First-principles data

Bis(ethylcyclopentadienyl)ruthenium adsorbed on a full inhibitor layer of pyridine (bound by pyridine + H* → C5H6N*; 1.4 per nm²), less one molecule per cell, on amorphous TiO2 surface with an OH density of 4.1 nm⁻² (1.46 nm² of surface per supercell) was studied in optB88-vdW//r²SCAN+rVV10 (remark: not checked against measurements; one patch of a glass that a learned potential made), where its molecular adsorption energy (negative if bound) equals -1.14 eV.
Within HSE06 on r²SCAN geometries, a metal with a share of the trapped electrons at an O vacancy (charge 0) in amorphous 2:3:1 indium-gallium-zinc oxide (remark: such values missed their lab check; a learned potential made the glass) is found to have a size of the quadrupole coupling C_Q of ⁷¹Ga (mean over 7 sites where that is Ga) of 20.5 MHz, a size of the quadrupole coupling C_Q of ⁷¹Ga (lowest of 7 sites where that is Ga) of 5.4 MHz, a size of the quadrupole coupling C_Q of ⁷¹Ga (highest of 7 sites where that is Ga) of 41.4 MHz and a scatter (1σ) of the size of the quadrupole coupling C_Q of ⁷¹Ga (over 7 sites where that is Ga) of 11.7 MHz.
Within PBE0-D3(BJ)//ωB97X-D3(BJ), the gas-phase dissociative ionization e⁻ + SiF2(OtBu) → SiF2 + OtBu⁺ (rearranged) + 2 e⁻ (remark: not checked against measurements) is found to have a thermochemical threshold energy at 0 K of 8.87 eV.
Within ωB97M-V//ωB97X-D3(BJ), the gas-phase dissociative electron attachment e⁻ + WCl(NH2) → W(NH2)⁻ + Cl (remark: not checked against measurements; a ground state's spin is unsure) is found to have a thermochemical threshold energy at 0 K of 3.99 eV.